First-principles data

LaRuGe2 (R-3m), on the lattice of LaNiGe2 / PBEsol+DMFT / maximum long-time d-shell magnetic moment in the paramagnetic phase 0.107 μB / largest instantaneous d-shell moment m_inst 1.446 μB / quasiparticle mass enhancement 1.085
LaNiGe (P4/nmm) / PBEsol+DMFT / maximum long-time d-shell magnetic moment in the paramagnetic phase 0.110 μB / largest instantaneous d-shell moment m_inst 1.017 μB / quasiparticle mass enhancement 1.238
Ni2AuZn (Cmmm, #65) / PBEsol+DMFT / maximum long-time d-shell magnetic moment in the paramagnetic phase 0.141 μB / largest instantaneous d-shell moment m_inst 0.961 μB / quasiparticle mass enhancement 1.643
NiAu3 (P4/mmm, #123) / PBEsol+DMFT / maximum long-time d-shell magnetic moment in the paramagnetic phase 0.348 μB / largest instantaneous d-shell moment m_inst 0.999 μB / quasiparticle mass enhancement 1.914
HfNbC2 (R-3m, #166) / PBEsol+DMFT / maximum long-time d-shell magnetic moment in the paramagnetic phase 0.048 μB / largest instantaneous d-shell moment m_inst 1.647 μB / quasiparticle mass enhancement 1.040
WMoSiN (Pmm2) / PBEsol+DMFT / maximum long-time d-shell magnetic moment in the paramagnetic phase 0.157 μB / largest instantaneous d-shell moment m_inst 1.740 μB / quasiparticle mass enhancement 1.112
Ta2VN3 (P-62c) / PBEsol+DMFT / maximum long-time d-shell magnetic moment in the paramagnetic phase 0.122 μB / largest instantaneous d-shell moment m_inst 1.689 μB / quasiparticle mass enhancement 1.203
YTiAl4 (F-43m, #216), at the lattice parameters of YScAl4 / PBEsol+DMFT / maximum long-time d-shell magnetic moment in the paramagnetic phase 0.332 μB / largest instantaneous d-shell moment m_inst 1.695 μB / quasiparticle mass enhancement 1.223
HfRuIrSi2 (I-4m2) / PBEsol+DMFT / maximum long-time d-shell magnetic moment in the paramagnetic phase 0.055 μB / largest instantaneous d-shell moment m_inst 1.394 μB / quasiparticle mass enhancement 1.034
FeCo3Pt2 (P2/m, #10) / PBEsol+DMFT / maximum long-time d-shell magnetic moment in the paramagnetic phase 2.427 μB / largest instantaneous d-shell moment m_inst 2.716 μB
AlB2-type TiB2 (P6/mmm) / PBEsol+DMFT / maximum long-time d-shell magnetic moment in the paramagnetic phase 0.053 μB / largest instantaneous d-shell moment m_inst 1.552 μB / quasiparticle mass enhancement 1.085
VRuNiAu (Pmmm, #47) / PBEsol+DMFT / maximum long-time d-shell magnetic moment in the paramagnetic phase 0.451 μB / largest instantaneous d-shell moment m_inst 1.932 μB / quasiparticle mass enhancement 1.506
TiSnS2Se2 (C2) / PBEsol+DMFT / maximum long-time d-shell magnetic moment in the paramagnetic phase 0.000 μB / largest instantaneous d-shell moment m_inst 1.476 μB
FeCo5Ge2 (I4/mmm, #139) / PBEsol+DMFT / maximum long-time d-shell magnetic moment in the paramagnetic phase 2.008 μB / largest instantaneous d-shell moment m_inst 2.398 μB
Ti4Al3 (P6/mmm, #191), under +4.5% shear between [1-100] and [0001] / PBEsol+DMFT / maximum long-time d-shell magnetic moment in the paramagnetic phase 0.157 μB / largest instantaneous d-shell moment m_inst 1.655 μB / quasiparticle mass enhancement 1.194
rhombohedral lanthanum ferrite (R-3c, #167), (0001)-plane biaxial strain: +2.4% / PBEsol+DMFT / maximum long-time d-shell magnetic moment in the paramagnetic phase 4.664 μB / largest instantaneous d-shell moment m_inst 4.694 μB
MgCu4Te2Se3 (P1, #1) / PBEsol+DMFT / maximum long-time d-shell magnetic moment in the paramagnetic phase 0.016 μB / largest instantaneous d-shell moment m_inst 0.428 μB / quasiparticle mass enhancement 1.009
TaZr2TiN4 (Cmmm, #65) / PBEsol+DMFT / maximum long-time d-shell magnetic moment in the paramagnetic phase 0.156 μB / largest instantaneous d-shell moment m_inst 1.451 μB / quasiparticle mass enhancement 1.105
V6Sn2O (Fm-3m, #225) / PBEsol+DMFT / maximum long-time d-shell magnetic moment in the paramagnetic phase 0.550 μB / largest instantaneous d-shell moment m_inst 1.958 μB / quasiparticle mass enhancement 1.630
ZrTiAu (Imma, #74) / PBEsol+DMFT / maximum long-time d-shell magnetic moment in the paramagnetic phase 0.266 μB / largest instantaneous d-shell moment m_inst 1.665 μB / quasiparticle mass enhancement 1.121
MnGa (P2_13, #198) / PBEsol+DMFT / maximum long-time d-shell magnetic moment in the paramagnetic phase 2.915 μB / largest instantaneous d-shell moment m_inst 3.231 μB
Mn2SnS4 (Cmmm, #65), under +0.75% shear between [010] and [100] / PBEsol+DMFT / maximum long-time d-shell magnetic moment in the paramagnetic phase 4.776 μB / largest instantaneous d-shell moment m_inst 4.798 μB
WCo2Ni (P4/mmm, #123), at the lattice parameters of TiCo2Ni / PBEsol+DMFT / maximum long-time d-shell magnetic moment in the paramagnetic phase 0.104 μB / largest instantaneous d-shell moment m_inst 1.466 μB / quasiparticle mass enhancement 1.254
Sr2Ru2NiIrAs4 (C222, #21), (010)-plane biaxial strain: -2.4% / PBEsol+DMFT / maximum long-time d-shell magnetic moment in the paramagnetic phase 0.089 μB / largest instantaneous d-shell moment m_inst 1.468 μB / quasiparticle mass enhancement 1.117
Ti2MoNi (P4/mmm, #123) / PBEsol+DMFT / maximum long-time d-shell magnetic moment in the paramagnetic phase 0.108 μB / largest instantaneous d-shell moment m_inst 1.738 μB / quasiparticle mass enhancement 1.181
PdNiTe4 (P2/m, #10), under +4.5% shear between [001] and [010] / PBEsol+DMFT / maximum long-time d-shell magnetic moment in the paramagnetic phase 0.082 μB / largest instantaneous d-shell moment m_inst 1.012 μB / quasiparticle mass enhancement 1.091
W2RhCo (I4/mmm, #139) / PBEsol+DMFT / maximum long-time d-shell magnetic moment in the paramagnetic phase 0.135 μB / largest instantaneous d-shell moment m_inst 1.467 μB / quasiparticle mass enhancement 1.162
ScTiNi2 (P4/mmm) / PBEsol+DMFT / maximum long-time d-shell magnetic moment in the paramagnetic phase 0.141 μB / largest instantaneous d-shell moment m_inst 1.632 μB / quasiparticle mass enhancement 1.193
B2 nickel monoaluminide, under +6.75% shear between [001] and [110] / PBEsol+DMFT / maximum long-time d-shell magnetic moment in the paramagnetic phase 0.042 μB / largest instantaneous d-shell moment m_inst 0.928 μB / quasiparticle mass enhancement 1.153
Co2NiAl (P4/mmm), -3% uniaxial strain along [110] / PBEsol+DMFT / maximum long-time d-shell magnetic moment in the paramagnetic phase 0.805 μB / largest instantaneous d-shell moment m_inst 1.572 μB / quasiparticle mass enhancement 2.227
LiCo2P2 (I4/mmm, #139) / PBEsol+DMFT / maximum long-time d-shell magnetic moment in the paramagnetic phase 0.130 μB / largest instantaneous d-shell moment m_inst 1.361 μB / quasiparticle mass enhancement 1.294
LaCo2Ge2 (I4/mmm, #139) / PBEsol+DMFT / maximum long-time d-shell magnetic moment in the paramagnetic phase 0.293 μB / largest instantaneous d-shell moment m_inst 1.441 μB / quasiparticle mass enhancement 1.412